First-principles data

compound	space group	system	functional	result
Sc<sub>2</sub>MgC (scandium magnesium carbide)	R-3m, #166	-	DFT (r2SCAN)	bulk modulus 68 GPa
LiSiB	P63mc	-	DFT (r2SCAN)	G-modulus 132 GPa; Young modulus 290 GPa
Zr2CdO	P63/mmc	(10-13) surface	DFT (r2SCAN)	surface energy γ 1.34 J/m²
BiGe<sub>7</sub>O<sub>15</sub>F	P1, #1	-	hybrid DFT (HSE06)	mean atomic volume 17.2 Å³/atom
BeSnP<sub>2</sub> (beryllium tin phosphide)	P-4m2, #115	-	an optimally tuned hybrid (PBE-based)	tuned short-range exact-exchange admixture 21.7 %; spread of the Wannier function used for tuning 2.98 Å²
MgSbF<sub>5</sub>	P4/n, #85	-	DFT (r2SCAN)	mean atomic volume 15.8 Å³/atom
Rb2Pd3S4	Fmmm	-	DFT (r2SCAN)	bulk modulus 26 GPa
Mo3C	P4/nmm	-	DFT (PBEsol)	calculated density 9.75 g/cm^3; energy above the convex hull of competing phases 126 meV per atom; total DOS at the Fermi energy 0.50 per eV per atom
ZnAlON	P2<sub>1</sub>/c, #14	point defect Be<sub>Al</sub>	the study of a defect (r2SCAN, against HSE06's band edges, with one trapped carrier's self-interaction removed)	dopant formation energy at mid-gap 2.11 eV
Ti<sub>3</sub>Sn<sub>7</sub>O<sub>20</sub> (titanium tin oxide)	Cmmm, #65	-	DFT (r2SCAN)	calculated density 6.18 g/cm^3; energy above the convex hull of competing phases 30 meV per atom; atomization energy per atom 5.37 eV per atom
AlIrI<sub>2</sub>Br<sub>4</sub>	P-1, #2	-	r2SCAN+rVV10	calculated density 4.99 g/cm^3; energy above the convex hull of competing phases 27 meV per atom; atomization energy per atom 3.25 eV per atom
Cs<sub>2</sub>K<sub>2</sub>MgIn<sub>2</sub>As<sub>4</sub>	C2/m, #12	-	r2SCAN+rVV10	net magnetization 0.00 μB per atom
Co2FeAl	Fm-3m	(110) surface	DFT (r2SCAN)	molecular NH<sub>3</sub> adsorption energy (DFT, r2SCAN) -0.75 eV
Ge<sub>9</sub>Te<sub>4</sub>S<sub>16</sub>	I-4, #82	-	DFT (r2SCAN)	ΔH<sub>f</sub> -0.28 eV per atom
Au4AlS2	P-3	-	DFT (r2SCAN)	ΔH<sub>f</sub> -0.36 eV per atom
Ca<sub>9</sub>ReO<sub>9</sub> (calcium rhenium oxide)	P4/nmm, #129	-	DFT (r2SCAN)	G-modulus 85 GPa; Young modulus 207 GPa
Cr<sub>3</sub>B<sub>7</sub>O<sub>13</sub>Br	F-43c, #219	-	r2SCAN+U	G-modulus 107 GPa; Young modulus 266 GPa
Rb6BaBi4Hf4O18	P2/m	-	DFT (PBEsol)	calculated density 6.83 g/cm^3; energy above the convex hull of competing phases 53 meV per atom
Ag(S<sub>8</sub>)<sub>2</sub>(AsF<sub>6</sub>)	C2/c, #15	(100) surface plane	RPBE	RPBE adsorption energy of H 0.44 eV
V2Mo4O17	P-1	-	DFT (r2SCAN)	ΔH<sub>f</sub> -2.17 eV per atom
CuInGaO<sub>4</sub> (copper indium gallium oxide)	P2<sub>1</sub>/m, #11	-	DFT (r2SCAN)	maximum on-site magnetic moment 0.67 μ_B; saturation magnetization 0.00 T; magnetic energy difference ΔE = E<sub>other</sub> − E<sub>FM</sub> (lowest-energy other order) -3 meV per magnetic atom
HfZr3O8	P-42m	(102) surface	DFT (r2SCAN)	surface energy γ 2.07 J/m²
CsYTe<sub>2</sub> (cesium yttrium telluride)	R-3m, #166	-	G₀W₀@r2SCAN	calculated E<sub>g</sub>^G₀W₀ 2.61 eV
Sr3In2O6	R-3c	-	DFT (r2SCAN)	ΔH<sub>f</sub> -2.48 eV per atom